## YNiIn in P-62m, +1% biaxial strain in the (10-10) plane
WC results
density of states within about 0.2 eV of the Fermi energy: 0.823 states/eV per atom

## MgGa2HfN4 in P2/m
LAK results
remark: doubtful
directionally averaged hole effective mass (harmonic mean): 0.713 m_0

## ZrSiC2 in P6_3mc
PET-OMAD-S (machine-learned potential) results
ΔHf: 0.01 eV atom⁻¹

## NiZnAs in Pmn2_1
MS1 results
remark: doubtful: it includes the strain energy of another functional's geometry
ΔHf: -0.18 eV atom⁻¹

## CoNi3Cu2 in P3m1
EAM (force field) results
softest optical mode frequency at q = 0 (negative if unstable): 65.80 cm⁻¹

## K2MgPbI6 in Fm-3m
DD-r2SCANH results
theoretical direct gap Eg,dir: 3.994 eV

## Sn4HgSe5 in I4/mmm
GAM results
theoretical energy band gap: 0.00 eV

## Co3Pd5 in Pmm2
SevenNet-0 (machine-learned potential) results
volume: 14.1 Å³/atom

## TiTaIrCo5 in Pmm2
GGA-PBEsol results
density of states within about 0.2 eV of the Fermi energy: 1.007 states/eV per atom
G_VRH: 144.5 GPa
VRH-averaged elastic modulus E: 367.8 GPa
polycrystalline Poisson's ratio ν (Hill average): 0.272
polycrystalline longitudinal sound velocity: 6.066 km/s
S-wave velocity of the polycrystalline material: 3.393 km/s

## UAg2Si2 in I4/mmm
GGA-PBEsol results
volume: 17.6 Å³/atom

## C8H14O4 in P1, -0.5% biaxial strain in the (010) plane
r2SCAN+D3(BJ) results
theoretical direct gap Eg,dir: 5.729 eV

## GdPd2Si2 in I4/mmm, -4.5% uniaxial strain along [001]
LDA (VWN) results
density of states within about 0.2 eV of the Fermi energy: 0.493 states/eV per atom
spin polarisation near the Fermi level: -15.32 %
maximum local spin moment: 6.944 μB

## Fe5Si in P-3m1, +1% biaxial strain in the (0001) plane, other dimensions held
v2-sregTM results
density of states within about 0.2 eV of the Fermi energy: 0.743 states/eV per atom
spin polarisation near the Fermi level: -20.55 %
maximum local spin moment: 2.344 μB

## C4H4As8 in P2_1/c
PET-OMAD-S+D3(BJ) (machine-learned potential) results
volume: 16.2 Å³/atom

## Cs2LiAgBr2Cl2 in Pmm2
r²SCAN results
reflectivity at 589 nm: 8.322 %
real refractive index (589 nm): 1.811
optical extinction coefficient at a wavelength of 589 nm: 0.000
real refractive index (193 nm): 2.236
optical extinction coefficient at a wavelength of 193 nm: 0.306

## n = 3 Ruddlesden–Popper Sr4Ti3O10, at 3 GPa
PET-MAD-S 1.6 (machine-learned potential) results
volume: 12.4 Å³/atom

## ZrMnGe in I4/mmm, +0.75% uniaxial strain along [001]
GGA-PBEsol results
strain energy: 0.480 meV per atom
uniaxial stress (+ tensile, − compressive): 1.567 GPa

## Ta5W4Ni in P4/mmm
PET-OMat-S (machine-learned potential) results
remark: without LO-TO splitting
highest phonon wavenumber at q = 0 (without LO–TO splitting): 196 cm⁻¹

## TaW4S9Te in R3m
PET-OMat-S (machine-learned potential) results
remark: doubtful: it includes the strain energy of another functional's geometry
ΔHf: -0.75 eV atom⁻¹

## beta-lead(II) oxide in Pbcm
HSE06+D3 results
longest Pb bond length in the first coordination shell: 2.462 angstrom

## Zn6S3Se2Te in R3m, +4.5% shear strain between [0001] and [1-100]
GGA-PBEsol results
strain energy: 3.395 meV per atom
shear stress component: 1.103 GPa

## Sc4S2TeSeCl4 in Cm
r2SCAN+D3(BJ) results
volume: 24.9 Å³/atom

## Pb3MoO6 in C2/m
HSE results
shortest O–neighbor distance in the first coordination shell: 1.849 angstrom
longest O bond length in the first coordination shell: 1.957 angstrom

## Mg4Sn3GeAs8 in P1, +1% uniaxial strain along [001]
LDA results
electron effective mass m*: 0.05 m_0